Within DFT-PBE, antiperovskite Co3SnC (biaxially strained by -2.4% in the (001) plane) is found to have a density of 9.268 g/cm^3, an average distance from each atom to its closest neighbor of 2.047 Å, a shortest center-to-vertex distance in the Co coordination polyhedron of 1.875 Å, a d_max from Co to its first coordination shell of 1.959 Å and an out-of-plane strain normal to (001) of 1.948 %.

Ru2NiSi6 [P-3m1] was studied in DFT-PBE, where its density equals 5.406 g/cm^3, its average distance from each atom to its closest neighbor equals 2.406 Å, its length of lattice vector a equals 3.879 Å, its unit cell dimension c equals 10.12 Å and its average nearest-neighbor distance at the 8-coordinate Ru site equals 2.462 Å.

Within PBE+D3(BJ), hexagonal AlBP2 [P-6m2, hexagonal] is found to have a density of 2.117 g/cm^3, an average distance from each atom to its closest neighbor of 2.097 Å, a length of lattice vector a of 3.631 Å and an average nearest-neighbor distance at the 3-coordinate P site of 2.097 Å.

Within DFT-PBE, YAl2BSb4 [P3m1] is found to have a density of 4.491 g/cm^3, an average distance from each atom to its closest neighbor of 2.589 Å, a length of lattice vector a of 4.258 Å, a unit cell dimension c of 15.09 Å and an average nearest-neighbor distance at the 4-coordinate Y site of 2.965 Å.

Within DFT (r2SCAN), orthorhombic LaCr2B6 [Immm, orthorhombic] is found to have a density of 5.953 g/cm^3, an average distance from each atom to its closest neighbor of 1.986 Å, a length of lattice vector a of 3.088 Å, a length of lattice vector b of 6.621 Å, a unit cell dimension c of 8.396 Å and an average nearest-neighbor distance at the 26-coordinate La site of 3.072 Å.

tetragonal W6PtAl [P-4m2, tetragonal] was studied in DFT-PBEsol, where its density equals 17.86 g/cm^3, its average distance from each atom to its closest neighbor equals 2.550 Å, its length of lattice vector a equals 4.974 Å, its unit cell dimension c equals 9.961 Å and its average nearest-neighbor distance at the 14-coordinate W site equals 2.891 Å.

W7Co [C2/m] was studied in DFT (r2SCAN) (remark: not the ground state), where its density equals 18.08 g/cm^3, its average distance from each atom to its closest neighbor equals 2.703 Å, its length of lattice vector a equals 5.434 Å, its length of lattice vector b equals 8.857 Å, its unit cell dimension c equals 5.445 Å and its angle between the a and c axes of the conventional cell equals 109.4 deg.

Within DFT-PBEsol, rhombohedral CaSnS2 [R-3m, rhombohedral] is found to have a density of 3.945 g/cm^3, an average distance from each atom to its closest neighbor of 2.843 Å, a length of lattice vector a of 4.027 Å, a unit cell dimension c of 20.05 Å and an average nearest-neighbor distance at the 6-coordinate Sn site of 2.904 Å.